Computed values

Crystal  System  Functional  Remark  Result
OH-terminated amorphous SiO<sub>2</sub> (4.1 OH/nm²)  reaction O-H* + SiH2(NEt2)2 → O-SiH2(NEt2)* + HNEt2 (first ligand exchange), periodic surface cell, 1.45 nm²  HSE06-D3(BJ)//r2SCAN+rVV10  r2SCAN+rVV10 missed its lab check on barriers; a higher saddle may lie on the way; one patch of a glass that a learned potential made  activation barrier (from the adsorbed state) 0.22 eV; transition-state energy (relative to the separated reactants) -1.05 eV; overall barrier (largest rise from any state to a later one, desorption included) 0.27 eV
H-terminated Si(110) except at the reaction site  reaction Si2H6(g) → SiH3* + SiH3* (dissociative adsorption) at two top atoms that surface each other across a trough (bare Si and bare Si), periodic surface cell, 1.25 nm²  rev-vdW-DF2//r2SCAN+rVV10  r2SCAN+rVV10 missed its lab check on barriers; a barrierless path may exist  activation barrier (from the adsorbed state) 0.34 eV; transition-state energy (relative to the separated reactants) 0.05 eV; reverse barrier 2.42 eV; overall barrier (largest rise from any state to a later one) 0.34 eV